r²SCAN gives the neutral O vacancy (site 3 of 4) in BaLaNiBiO6 (Cm, #8) (30-atom simulation cell) a largest spin moment on one atom of 1.612 μB.
HSE predicts that Se substituting for S (site 2 of 6) in Pb3Cd5S6Te2 (Cm) (1 in 12) (remark: doubtful: it includes the strain energy of another functional's geometry) has a substitution energy of 0.08 eV.
PET-MAD-S 1.6 (machine-learned potential) predicts that a substitutional P impurity at the C site (site 3 of 3) in Hf3Zr2C3N2 (Cm, #8) (sublattice concentration 1/9) has a substitution energy of 0.72 eV.
r²SCAN predicts that Ge substituting for Sb in Ba2Au4Ga3Sb (P-4m2) (1 in 4) has a substitution energy of 0.22 eV.
GGA-PBEsol gives a neutral B-on-Ru antisite defect in LaRuCoB2 (I-4m2, #119) (25-atom simulation cell) a density of states within about 0.4 eV of the Fermi level of 0.523 states/eV per atom.
r²SCAN predicts that YZnGa3(100) surface (I4mm, #107) (t_film = 6.2 Å) (remark: doubtful) has a density of states within about 0.2 eV of the Fermi level of 0.530 states/eV per atom.
GGA-PBEsol gives a substitutional Cd impurity at the Al site in Y3AlO6 (Cmc21, #36) (sublattice concentration 1/4) a calculated widest gap near the Fermi level of 3.866 eV and a calculated gap between filled and empty levels of 0.000 eV.
GGA-PBEsol predicts that AgSn (I4/m, #87) has a volume of 21.9 Å³ per atom.